{"compound": "β-Si3N4(0001) with 6.0 NH2 and 6.0 NH per nm²", "system": "band of the scissor of NH2 bonded to Si (5 modes per cell) at the reacting site before the step N-H* + Hf(NMe2)4 → N-Hf(NMe2)3* + HNMe2, 1.5 nm² cell", "method": "rev-vdW-DF2", "remark": "such values missed their lab check in r2SCAN+rVV10", "harmonic freq. (intensity-weighted avg.) [cm^-1]": 1482}
{"compound": "the second intermediate in the aqueous cleavage of the Si-O bond of Si(OH)3-OZr(OH)3 (a cluster model of a silicate of Zr) by acid hydrolysis with H3O⁺", "system": "3 further explicit waters, etchant at 1 mol/L, associative path; at this point: adduct", "method": "B3LYP-D4/C-PCM", "Si–O_LG distance (LG: leaving group) [Å]": 1.850}
{"compound": "the reaction Al(EtCp)Cl* → Al(EtCp)* + Cl* on Al/Ir-terminated IrAl(110)", "method": "r2SCAN+rVV10//rev-vdW-DF2", "remark": "this method puts whole depositions too far uphill", "ΔE of reaction with adsorbates at infinite separation [eV]": 0.80}
{"compound": "Cu adatom on a free-standing 1T-ZrS₂ monolayer containing a single top-layer S vacancy", "method": "RPBE on r2SCAN+rVV10 geometries", "remark": "the same calculation in r2SCAN+rVV10 missed its lab check", "adsorption energy at the most stable site, relative to the isolated atom (positive = bound) [eV]": 2.35, "transition-state energy for penetration relative to the free atom [eV]": -0.80, "energy at the global minimum site vs. adatom on the pristine sheet [eV]": -0.02, "transition-state energy for passing through the sheet, relative to an adatom on the pristine sheet [eV]": 1.53}